First-principles data

According to DFT (r2SCAN), a vacancy of Zn in zinc-blende ZnSe in F-43m (charge -2, atom: Se with 3 Zn at 2.38 Å, 2.3 Å from the defect) has a QTAIM atomic charge of Se in the ground state of -0.73 e and a change in Se Bader charge relative to the perfect crystal of 0.07 e.